Calculated properties

pristine Ru(0001), reaction CoCp(CO)2 → Co(C5H5)(CO)* + CO* (CoCp(CO)2 = dicarbonyl(cyclopentadienyl)cobalt) at a full inhibitor layer of (dimethylamino)trimethylsilane (bound by SiMe3(NMe2) → SiC5H14N* + ½ H2; 1.9 per nm²), supercell area of 1.57 nm² by r2SCAN+rVV10 (remark: not checked against measurements; the inhibitors move aside, over an unknown barrier) → ΔE_r for forming the adsorbed products from the non-interacting reactants -2.67 eV
dissociation of adsorbed AlH3Cl into adsorbed AlH3 and Cl on Mo(110) by rev-vdW-DF2 (remark: this method puts whole depositions too far uphill; a bond is so stretched that an adsorbate may be little more than its pieces) → reaction energy E_rxn, non-interacting separate adsorbates -0.50 eV